CaMgY2 [P4mm, No. 99], neutral yttrium antisite on the magnesium site, supercell of 32 atoms / DFT (r2SCAN) / density of states within about 0.4 eV of the Fermi energy 1.288 states/eV per atom
LiSn3BiTe5 [R3m], (11-20) surface, 8.8 Å film / DFT (PBEsol) / ionization energy 4.5 eV
Ag6CaLa2 [P6/mmm, No. 191], zirconium substituting for lanthanum, sublattice concentration 1/6 / HSE12s / density of states within about 0.4 eV of the Fermi energy 0.602 states/eV per atom
ordered Pb3SnSe3.5Te0.5 [Pm, No. 6], antimony substituting for selenium (site 4 of 7), sublattice concentration 1/14 / DFT-LDA (remark: doubtful: it includes the strain energy of another functional's geometry) / substitutional energy 1.4 eV
Sn2HfSiO6 [R3] / rVV10 / lowest optical phonon frequency at Γ (imaginary shown as negative) 109.2 cm⁻¹
chalcopyrite BCuSe2(110) [I-42d, No. 122], 5.6 Å thick film / DFT-LDA / calculated minimum vertical band gap 1.010 eV
In5N3P2 [R3m], (11-20) surface, 7.5 Å film / PET-OMat-S (machine-learned potential) / surface energy per unit area 0.6 J/m2
Sr2ZnO3 [Pnma], Hg substituting for Zn, 1 in 8 / WC / calculated widest band gap in the vicinity of the Fermi level 2.185 eV / calculated ε(lowest unoccupied) − ε(highest occupied) 2.185 eV
Pt3Ni5Ge3Si5 [Cm], Ag substituting for Ni (next to 3 Ge, 3 Ni, 1 Pt and 3 Si), 1 in 10 / MACE-MPA-0 (machine-learned potential) / substitutional energy 2.2 eV
N2SbU2(101) [I4/mmm, No. 139], 10.9 Å thick film / PET-OMat-S (machine-learned potential) / surface energy per unit area 1.2 J/m2
Sc6AgTe2 [P-62m] / PET-OMat-S (machine-learned potential) / incompressibility 70 GPa
Ba2Bi5Ga [I4mm, No. 107], tin substituting for bismuth (12-fold site), sublattice concentration 1/20 / DFT (r2SCAN) (remark: doubtful: it includes the strain energy of another functional's geometry) / substitutional energy -0.3 eV
Ga2SSi(110) [I-42d, No. 122], 5.9 Å thick film / DFT (PBEsol) / ionization energy 5.0 eV
ordered Mg0.2Zn0.8Se0.8Te0.2(010) [Cm, No. 8], 8.2 Å thick film / hybrid DFT (HSE06) / calculated minimum vertical band gap 2.963 eV
wurtzite-stannite Cu2MgSe4Si, oxygen substituting for selenium (site 3 of 3), sublattice concentration 1/16 / DFT (r2SCAN) / substitutional energy -1.9 eV
In3MnPt12 [P4/mmm, No. 123] / PBEsol+DMFT / largest local d moment surviving at long times in the paramagnet 3.910 μB / largest instantaneous d-shell magnetic moment 4.019 μB
CrRu2Zn [P4/mmm], (110) surface, 8.1 Å film / DFT (PBEsol) / work function φ 4.9 eV
PdNi3 [C2/m], (010) surface, 7.7 Å film / DFT-LDA (remark: doubtful: it includes the strain energy of another functional's geometry) / surface energy per unit area 2.9 J/m2
BaPt2Sb2(110) [C2/m, No. 12], 14.3 Å thick film / DFT (PBEsol) / calculated band-gap energy 0.0 eV [measured: bulk BaPt2Sb2 (monoclinic variant of CaBe2Ge2 type, C2/m): band gap 0 eV (a metal, no gap)]
V6IrGa [Pm-3], neutral V-on-Ir antisite, 32-atom cell, from the pure elements / DFT-LDA (remark: doubtful: it includes the strain energy of another functional's geometry) / energy of formation 1.9 eV
Au3CuIn2Sn3(11-20) [P3m1, No. 156], 9.2 Å thick film / DFT (PBEsol) / surface energy per unit area 0.6 J/m2
GeSb2Te4 (GST124) [R3m, No. 160], lithium substituting for germanium, sublattice concentration 1/4 / r²SCAN+rVV10 / calculated widest band gap in the vicinity of the Fermi level 0.332 eV / calculated ε(lowest unoccupied) − ε(highest occupied) 0.000 eV
TiCu2Al [Fm-3m], Ta substituting for Ti, 1 in 8 / DFT (PBEsol) / substitutional energy 1.1 eV
CuRh8(110) [I4/mmm, No. 139], 22.6 Å thick film / SevenNet-l3i5 (machine-learned potential) / surface energy per unit area 2.0 J/m2
Lu2Po6Rb3Sc [C2/m, No. 12] / hybrid DFT (HSE06) / incompressibility 27 GPa
MnO4Sb [P2/c, No. 13] / DFT (PBEsol) / net spin moment 0.7 Bohr magnetons per atom
ordered RhNiAs0.5P0.5 [P4mm, No. 99], antimony substituting for arsenic, sublattice concentration 1/4 / DFT (PBEsol) / density of states within about 0.4 eV of the Fermi energy 0.241 states/eV per atom
MgO3Sn2 [C2/m, No. 12] / DFT (PBEsol) / E_f -1.7 eV atom⁻¹
Ba2Zn [I4/mmm] / DFT (PBEsol) / density of states within about 0.4 eV of the Fermi energy 0.979 states/eV per atom
Co5FeGa4(110) [P4/mmm, No. 123], 4.0 Å thick film / DFT (r2SCAN) / net spin moment 1.1 Bohr magnetons per atom
Li6TaNbO8 [P-1] / DFT-LDA (remark: doubtful: it includes the strain energy of another functional's geometry) / E_f -2.7 eV atom⁻¹
AuInLa, film, in (001) orientation,, ~12 Å thick, indexed on the ordered crystal's axes / PBEsol+D4 / work function φ 3.1 eV